Calculated properties

When Cu2ZnSiTe2S2 [C2, monoclinic] is calculated with r2SCAN+rVV10, the κL along the highest-κ direction at 300 K (r2SCAN, BTE) is 6.37 W/(m K).